First-principles data

Task: estimate the MS0 result for RbClF in I4/mmm, no. 139.
Answer: cell volume per atom 25.2 Å^3/atom